* BaRhCoSb2 (space group I-4m2): PET-OMat-S (machine-learned potential) C44 24.55 GPa, isotropic Poisson ratio (VRH) 0.328, longitudinal wave velocity of the polycrystalline aggregate 3.065 km s⁻¹, transverse wave speed cT in a polycrystalline solid 1.550 km s⁻¹, Debye temperature from elastic constants 177.7 K
* ZrPdSi2 (space group R-3m): PET-OMat-S (machine-learned potential) C44 66.16 GPa, isotropic Poisson ratio (VRH) 0.327, longitudinal wave velocity of the polycrystalline aggregate 5.721 km s⁻¹, transverse wave speed cT in a polycrystalline solid 2.901 km s⁻¹, Debye temperature from elastic constants 379.9 K
* HgAt2 (space group P42/nmc): rVV10 C44 7.97 GPa, isotropic Poisson ratio (VRH) 0.363
* LiCu3TiTe4 (space group P-43m): DFT (PBEsol) C44 14.15 GPa, isotropic Poisson ratio (VRH) 0.346, longitudinal wave velocity of the polycrystalline aggregate 3.343 km s⁻¹, transverse wave speed cT in a polycrystalline solid 1.620 km s⁻¹, Debye temperature from elastic constants 187.7 K
* ScMoSnN (space group P-3m1): PET-OMAD-S (machine-learned potential) C44 77.33 GPa, isotropic Poisson ratio (VRH) 0.301, longitudinal wave velocity of the polycrystalline aggregate 5.359 km s⁻¹, transverse wave speed cT in a polycrystalline solid 2.861 km s⁻¹, Debye temperature from elastic constants 382.7 K
* Li2CaOSe (space group P4/mmm): SevenNet-l3i5 (machine-learned potential) C44 32.15 GPa, isotropic Poisson ratio (VRH) 0.249, longitudinal wave velocity of the polycrystalline aggregate 5.902 km s⁻¹, transverse wave speed cT in a polycrystalline solid 3.411 km s⁻¹, Debye temperature from elastic constants 449.2 K
* Pt2AgCu3 (space group P4/mmm): MACE-MPA-0 (machine-learned potential) C44 82.94 GPa, isotropic Poisson ratio (VRH) 0.337, longitudinal wave velocity of the polycrystalline aggregate 3.995 km s⁻¹, transverse wave speed cT in a polycrystalline solid 1.980 km s⁻¹, Debye temperature from elastic constants 272.9 K
* CdNiC2O6 (space group R-3): SevenNet-0 (machine-learned potential) C44 29.99 GPa, isotropic Poisson ratio (VRH) 0.342, longitudinal wave velocity of the polycrystalline aggregate 5.679 km s⁻¹, transverse wave speed cT in a polycrystalline solid 2.785 km s⁻¹, Debye temperature from elastic constants 424.3 K
* VMo (space group Pm-3m): BEEF-vdW C44 51.85 GPa, Drude plasma energy ħω_p averaged over directions 7.685 eV, bulk resistivity × MFP, directional mean 6.171 10⁻¹⁶ Ω m², isotropic Poisson ratio (VRH) 0.355, longitudinal wave velocity of the polycrystalline aggregate 6.145 km s⁻¹, transverse wave speed cT in a polycrystalline solid 2.914 km s⁻¹
* LiCaZnF6 (space group P312): PET-MAD-S 1.6 (machine-learned potential) C44 47.19 GPa, isotropic Poisson ratio (VRH) 0.280, longitudinal wave velocity of the polycrystalline aggregate 5.700 km s⁻¹, transverse wave speed cT in a polycrystalline solid 3.151 km s⁻¹, Debye temperature from elastic constants 453.7 K
* SrCa2Si (space group P4/mmm): PET-OMat-S (machine-learned potential) C44 14.12 GPa, isotropic Poisson ratio (VRH) 0.283, longitudinal wave velocity of the polycrystalline aggregate 4.029 km s⁻¹, transverse wave speed cT in a polycrystalline solid 2.218 km s⁻¹, Debye temperature from elastic constants 225.8 K
* MgHg2ZnTe4 (space group P-4m2): PET-OMat-S (machine-learned potential) C44 20.10 GPa, isotropic Poisson ratio (VRH) 0.319, longitudinal wave velocity of the polycrystalline aggregate 3.006 km s⁻¹, transverse wave speed cT in a polycrystalline solid 1.549 km s⁻¹, Debye temperature from elastic constants 158.9 K